First-principles data

wurtzite aluminum nitride (P6_3mc), Sc_Al-Va_N associate, charge +2, spin 1/2, about Cs symmetry, nucleus: N with 4 Al at 1.84 to 1.93 Å, 3.55 Å from the atom with the most spin, mean of 2 alike by DFT-HSE06 => isotropic part of the nitrogen-14 hyperfine tensor 5.41 MHz, ¹⁴N anisotropic hyperfine constant b (A∥ = a + 2b) 1.09 MHz, CQ(¹⁴N) 0.62 MHz, ηQ 0.52, spin density integrated over the atom's Voronoi cell 0.022 electrons, s contribution to the site's PAW-sphere spin magnetisation 0.002 electrons
BN (F-43m), Be on B's site next to Mg on B's site, charge -1, spin 1/2, about Cs symmetry, nucleus: N with 2 B at 1.49 Å, 1 Be at 1.64 Å and 1 Mg at 1.85 Å, with the most spin by DD-PBE0 on HSE06 geometries => isotropic part of the nitrogen-14 hyperfine tensor 28.8 MHz, ¹⁴N anisotropic hyperfine constant b (A∥ = a + 2b) 30.4 MHz, CQ(¹⁴N) 2.97 MHz, spin density integrated over the atom's Voronoi cell 0.545 electrons
wurtzite GaN (P63mc), Ag on Ga's site, charge 0, spin 1, about Cs symmetry, nucleus: N with 3 Ga at 1.93 to 1.95 Å and 1 Ag at 2.18 Å, with the most spin, mean of 2 alike by r2SCAN on HSE06 geometries (remark: in a test radical the isotropic part was over 25% off the all-electron value) => isotropic part of the nitrogen-14 hyperfine tensor 19.9 MHz, ¹⁴N anisotropic hyperfine constant b (A∥ = a + 2b) 10.3 MHz
β-Si3N4 (P63/m), Tc on Si's site, charge +1, spin 1, about Cs symmetry, nucleus: N with 2 Si at 1.73 to 1.75 Å and 1 Tc at 1.88 Å, 1.88 Å from the atom with the most spin, mean of 2 alike by DFT-HSE06 => isotropic part of the nitrogen-14 hyperfine tensor -0.34 MHz, ¹⁴N anisotropic hyperfine constant b (A∥ = a + 2b) 3.12 MHz, CQ(¹⁴N) -1.79 MHz, ηQ 0.42, spin density integrated over the atom's Voronoi cell 0.137 electrons, s contribution to the site's PAW-sphere spin magnetisation 0.001 electrons